DD-r²SCANH with spin-orbit coupling gives RbIO3 in No. 9 a DD-r2SCANH minimum direct gap minus fundamental gap of 0.66 eV.

DD-r²SCANH with spin-orbit coupling predicts that SnIn3La3Te7 in No. 146 has a DD-r2SCANH minimum direct gap minus fundamental gap of 0.14 eV.